the corundum-type Ga2O3(0001) surface (t_film = 4.5 Å) was studied in rSCAN (remark: doubtful: it includes the strain energy of another functional's geometry), where its surface energy σ equals 1.34 J/m².
the RhBi4(1 1 0) surface in P4/nbm (t_film = 6.6 Å) was studied in DFT-r2SCAN, where its surface energy σ equals 0.43 J/m².
The (100) surface of Ta2WTiC4 in I-4m2 (6.6 Å film) was studied in PET-MAD-S 1.6 (machine-learned potential), where its surface energy σ equals 1.42 J/m².
Within DFT-PBEsol, the CsPb2Cl5(1 0 0) surface in Immm (t_film = 4.3 Å) is found to have a surface energy σ of 0.13 J/m².
the Y3Pd3Ag2(10-11) surface in P63/mcm (t_film = 4.4 Å) was studied in PET-OMAD-S (machine-learned potential), where its surface energy σ equals 1.13 J/m².
Within EAM (force field), the (11-20) surface of Ni2AgAl3 in P3m1 (4.2 Å film) is found to have a surface energy σ of 1.33 J/m².
Within DFT (LDA), the SnTe3(1 1 0) surface in P4/nmm (t_film = 9.3 Å) is found to have a surface energy σ of 0.31 J/m².
the ordered Hg0.5Zn0.5Se0.25Te0.75(11-20) surface in P3m1 (t_film = 6.6 Å) was studied in DFT-r2SCAN, where its surface energy σ equals 0.19 J/m².
Within r2SCAN+rVV10, the TiVC(1 0 0) surface in I-4m2 (t_film = 6.2 Å) is found to have a surface energy σ of 2.39 J/m².
Within PET-OMat-S (machine-learned potential), the Ni2MnGa(1 0 0) surface in I4/mmm (t_film = 7.5 Å) is found to have a surface energy σ of 1.79 J/m².
the Au8Ag3In2(1 1 0) surface in Cmmm (t_film = 7.0 Å) was studied in DFT-PBEsol, where its surface energy σ equals 0.90 J/m².
the NaReF6(1 1 0) surface in Fm-3m (t_film = 8.9 Å) was studied in DFT-PBEsol, where its surface energy σ equals 0.14 J/m².
the TiCo3Al2(0 1 0) surface in Cmmm (t_film = 18.3 Å) was studied in DFT-PBEsol, where its surface energy σ equals 2.29 J/m².
Within DFT-r2SCAN, the BaAuSbTe3(0 1 0) surface in P21/m (t_film = 11.1 Å) is found to have a surface energy σ of 0.33 J/m².
Within HSEsol, the CaIrIn4(0 0 1) surface in Pmma (t_film = 22.3 Å) (remark: doubtful: it includes the strain energy of another functional's geometry) is found to have a surface energy σ of 1.07 J/m².
Within MACE-MPA-0 (machine-learned potential), the YAu2In(11-20) surface in P63/mmc (t_film = 9.4 Å) is found to have a surface energy σ of 0.85 J/m².